Simulation summary

Q: What does r2SCAN+rVV10 give for trigonal SnTl2Sb2S6 [P-3, No. 147]?
A: The net moment is 0.00 μB per atom.

Q: What does r²SCAN give for cubic scandium gallium carbide Sc3GaC [Pm-3m, No. 221]?
A: The net moment is 0.00 μB per atom.

Q: What does r²SCAN give for VFe3Si2 [P-3m1]?
A: The net moment is 0.00 μB per atom.

Task: estimate the r²SCAN result for Hg2BeTe3 [Imm2].
Answer: net moment 0.00 μB per atom